DFT results

1. Sc4Nb6Ge5As [Amm2], large pair separation: HSE06 (remark: doubtful: it includes the strain energy of another functional's geometry) pair interaction energy (negative = attractive) -0.012 eV
2. niobium cobalt telluride NbCoTe2 [P3m1], neutral Nb_Te defect (4-fold site), cell size N_atoms = 36: LDA cell spin magnetic moment 1 μB, max. atomic spin moment m_s 0.369 μB
3. Mg2IrSi2 [P4/mbm], neutral Si interstitial, 40-atom cell: OFR2 density of states N(E) averaged over approximately E_F ± 0.4 eV 0.185 states/eV per atom
4. barium indium oxide Ba2InO4 [I4/mmm], (001) surface, 13.2 Å thick: GGA-PBEsol surface energy per unit area 0.54 J/m^2
5. magnesium lanthanum arsenide Mg2LaAs2, slab model of the (10-11) surface, thickness ≈ 10 Å, indices referred to the ordered cell, Sb substituted for the outermost As: r2SCAN-L work function Φ 4.55 eV
6. Co-Pd-Ni compound Co3PdNi [Cmcm], (010) surface, 11.2 Å thick: LDA magnetic moment 1.21 μB/atom
7. Zn3N2 (zinc nitride) [Ia-3], Ge_N defect (site 1 of 2), substituted fraction x = 1/16: r²SCAN lattice constant a 9.871 Å, doped-site bond distance d_avg, averaged over the 6 nearest neighbours 2.438 Å, per-atom volume change ΔV/V_0 4.771 %
8. Pd-Au-In compound Pd5AuIn3 [P63/mcm]: MS-PBEl density of states N(E) averaged over approximately E_F ± 0.4 eV 0.353 states/eV per atom
9. Co-Cu-Al compound Co3CuAl2 [P4mm], (110) surface, 3.9 Å thick: HSE06 calculated energy band gap 0.00 eV
10. cubic indium nitride, Na_In defect, substituted fraction x = 1/16: PBEsol+SOC cell spin magnetic moment 1.929 μB, max. atomic spin moment m_s 0.232 μB, maximum absolute local orbital moment 0.000 μB
11. K4InGa3S8 [P1]: GGA-PBEsol V/N 26.0 Å^3/atom
12. BaIr2BAs [I4mm], (100) surface, 11.9 Å thick: r2SCAN+SOC work function Φ 3.66 eV
13. K2NbCl2Br4 [C2/m], (001) surface, 5.9 Å film: TM (remark: doubtful: it includes the strain energy of another functional's geometry) surface energy per unit area 0.11 J/m^2
14. Pt-Ni-Cu-Al compound PtNiCu2Al6 [Cm], (010) surface, 4.1 Å thick: MS0 calculated energy band gap 0.00 eV
15. ordered Sn0.125Ge0.6875Si0.1875 [Pm], C_Ge defect (site 7 of 11), substituted fraction x = 1/22: r2SCANh calculated largest spacing between adjacent energy levels near the Fermi level 0.341 eV, calculated energy separation between the highest filled and lowest empty states 0.341 eV
16. Mg3Bi2 (magnesium bismuthide), slab model of the (0001) surface, ≈14 Å thick, Bi → As substitution at the outermost Bi sites: r²SCAN ionization potential (IP) 5.58 eV